Task: estimate the MACE-MPA-0 (machine-learned potential) result for ScTiIrNi (#216).
Answer: V/N 15.5 A^3/atom

Q: What does GGA-PBEsol give for VNi2Zn (#65)?
A: The V/N is 11.5 A^3/atom.